First-principles data

Within BLYP, rutile-type O2Ru (remark: the same as without the splitting, since it is a metal in BLYP) is found to have a highest Γ phonon frequency (with NAC) of 650 cm⁻¹.

Ca(OH)2 in P-3m1 was studied in LDA, where its highest Γ phonon frequency (with NAC) equals 3651 cm⁻¹.

Within BLYP, scheelite O4SrW in I41/a is found to have a highest Γ phonon frequency (with NAC) of 883 cm⁻¹.

Within r2SCAN+rVV10, tetragonal BiClO in P4/nmm is found to have a highest Γ phonon frequency (with NAC) of 542 cm⁻¹.

delafossite CuInO2 was studied in BLYP, where its highest Γ phonon frequency (with NAC) equals 640 cm⁻¹.

FeGdO3 in Pnma was studied in HSE06, where its highest Γ phonon frequency (with NAC) equals 665 cm⁻¹.

RbFeMo2O8 in P-3m1 was studied in RPBE, where its highest Γ phonon frequency (with NAC) equals 918 cm⁻¹.

Experimentally, CdS (P63mc) has a zone-centre LO phonon of 37.7 meV, or 304 cm⁻¹ (wurtzite, 4 K). Within r2SCANh, wurtzite CdS is found to have a highest Γ phonon frequency (with NAC) of 300 cm⁻¹.

hetaerolite (Mn2O4Zn) was studied in B3LYP, where its highest Γ phonon frequency (with NAC) equals 722 cm⁻¹.

NiO4W in P2/c was studied in PBEsol, harmonic, on the crystal relaxed again in that, where its highest Γ phonon frequency (with NAC) equals 823 cm⁻¹.

Experimentally, BAs (F-43m) has a zone-centre LO phonon of 714 cm⁻¹ (zinc blende, Raman scattering). cubic BAs in F-43m was studied in HSE06+D3, where its highest Γ phonon frequency (with NAC) equals 744 cm⁻¹ and its zone-center LO phonon frequency equals 744 cm⁻¹.

Within HSE06+D3, LiNiO4P in Pnma (remark: D3 may have made this false) is found to have a highest Γ phonon frequency (with NAC) of 1210 cm⁻¹.